first intermediate in the aqueous cleavage of the Sn-O bond of Sn(OH)3-OZn(OH)(H2O)2 (a cluster model of an oxide of In, Ga, Zn or Sn, such as IGZO or ITO) by HF2⁻, 3 further explicit waters, etchant at 1 mol/L, a path on which the metal first binds the new group; at this point: with the bond whole and a new group other than water on the metal by ωB97M-V/SMD//B3LYP-D4 → Wiberg bond order between the central Sn and the leaving O 0.44
first transition state in the aqueous cleavage of the Sn-O bond of Sn(CH3)(OH)2-OSn(OH)2CH3 (a cluster model of a tin-oxo resist) by two HF, 3 further explicit waters, etchant at 1 mol/L, its parts already together, a path on which the metal first binds the new group; at this point: Sn-F forms and H transfer by ωB97M-V/SMD//B3LYP-D4 → Wiberg bond order between the central Sn and the leaving O 0.44, IAO charge on the central Sn atom 1.84 e, IAO charge on the leaving O -0.87 e, Wiberg bond index (WBI) for the incipient Sn–F bond 0.09